Computed values

Within DFT (r2SCAN), Hf on Al's site next to Sr on La's site in rhombohedral LaAlO3 (R-3c) (charge 0, atom: Sr with 12 O at 2.54 to 3.00 Å and 2 Al at 3.18 to 3.24 Å, part of the defect) is found to have a Bader charge of Sr (ground state) of 1.60 e.
The Sr$_{\mathrm{Hf}}$–Sr$_{\mathrm{Hf}}$ center in ordered Hf$_{0.5}$Zr$_{0.5}$O$_{2}$ (Pc) (polar orthorhombic phase, Hf and Zr in alternate (001) planes, charge -2, atom: Sr with 8 O at 2.23 to 2.73 Å, part of the defect) was studied in DFT (r2SCAN), where its Bader charge of Sr (ground state) equals 1.57 e.
Na on Sr's site next to interstitial H in tetragonal SrTiO3 (I4/mcm) (charge 0, atom: Sr with 1 H at 2.54 Å and 12 O at 2.62 to 2.94 Å, 2.5 Å from the defect) was studied in DFT (r2SCAN), where its Bader charge of Sr (ground state) equals 1.62 e and its change in the Bader charge of Sr (from the perfect crystal) equals -0.01 e.